TiGeO4 (I-4m2) by r2SCAN meta-GGA (remark: no self-trapped carrier was found) → electron self-trapping energy 0.00 eV
tetragonal V6TcRh (001) (I4/mmm, No. 139) by r2SCAN meta-GGA → surface energy 3.08 J/m2
triclinic Li3BaCaPN4 (P-1, No. 2) by an optimally tuned hybrid (PBE-based) → tuned share of exact exchange at short range 20.9 %, spread of the Wannier function that it's tuned on 3.12 Å²
CaGe(BO3)2 (R-3), (10-14) surface, on: cation by r2SCAN meta-GGA → adsorption energy of H2O on a metal or metalloid ion -0.98 eV, adsorption energy of NH3 on a metal or metalloid ion -1.24 eV, adsorption energy of H2O on a metal or metalloid ion less that of NH3 0.26 eV